DFT results

r2SCAN predicts that ScTi₂VRu₈Ge₃As (space group P4/mmm, No. 123) has a mean atomic volume of 13.9 A^3/atom.